DFT results

Task: estimate the one-shot HSE06 on r²SCAN+rVV10 orbitals and geometries result for a freestanding (110)-oriented monoclinic ZrO₂ (P21/c) thin film with a thickness of 8 cation layers (with 5 H2O taken up on each face per 39 Å² cell) (remark: this method missed its lab check; some molecules are loosely bound and turn easily; sensitive to the arrangement of H; the k-mesh can miss a band edge).
Answer: depth of the bulk valence band maximum below the average of the two surface vacuum levels 7.49 eV

Q: What does r²SCAN+rVV10 give for a freestanding (1̄11)-oriented monoclinic Hf₀.₅Zr₀.₅O₂ (P21/c) thin film with a thickness of 5 cation layers (Hf and Zr in alternate planes, with 3 NH3 taken up on each face per 44 Å² cell) (remark: the same calculation in HSE06 missed its lab check; sensitive to the arrangement of H; the k-mesh can miss a band edge)?
A: The ionisation potential from the bulk valence band maximum at the higher-vacuum-level face is 4.56 eV and the bulk-referenced IP of the surface with the lower vacuum energy is 4.54 eV.

Q: What does HSE06 on r²SCAN+rVV10 geometries give for a freestanding (001)-oriented monoclinic HfO₂ (P21/c) thin film with a thickness of 7 cation layers (bare) (remark: this method missed its lab check; the k-mesh can miss a band edge)?
A: The depth of the bulk valence band maximum below the average of the two surface vacuum levels is 8.48 eV.